{"formula": "Mo(EtBz)2/H2O2 thermal ALD process for Mo on Mo(110)", "case": "doses: 10 Pa for 2 s then 100 Pa for 10 s, with 5 s purges, PhEt: ethylbenzene", "xc": "a mean-field microkinetic model on rev-vdW-DF2 (worse than guessing on published processes)", "remark": "this model missed its lab check; the model has no sink for the precursor's carbon, so any that stays limits growth; saturation is unsure, as dense layers rebuild the surface; no growth of Mo, with solid MoO2 favoured; that may be false, as this functional puts deposition too far uphill; the lack of growth may be false, as a ligand can't leave in the model", "net areal density of Mo atoms added per cycle at 200 °C [atoms/nm²]": 0.00, "net areal density of Mo atoms added per cycle at 300 °C [atoms/nm²]": 0.00}